Interstitial H (charge +1; 6.0 Å into the amorphous InGaZnO4 from the interface; nearest its centre are H at 0.0 Å, O at 1.0 Å and O at 1.9 Å) in a stack of amorphous SiO2 on amorphous InGaZnO4 was studied in PBEsol on HSE06 geometries (remark: atoms' shifts narrowly missed their lab check; one small model of the interface), where its initial-state Ga 2p BE with the defect minus that without it, for one atom 2.8 Å from the defect center equals 0.32 eV, its defect-induced O 1s core-level binding energy shift (initial-state approximation, single atom at 2.8 Å from the defect centre, lower-valued of 2 groups there) equals 0.15 eV, its defect-induced initial-state O 1s binding-energy shift for one atom 2.8 Å from the defect center (higher-valued of 2 site types at that distance) equals 0.46 eV, its initial-state Ga 2p BE with the defect minus that without it, for one atom 2.9 Å from the defect center equals 0.28 eV, its initial-state In 3d BE with the defect minus that without it, for one atom 3.0 Å from the defect center equals 0.46 eV and its initial-state O 1s BE with the defect minus that without it, for one atom 3.0 Å from the defect center equals 0.16 eV.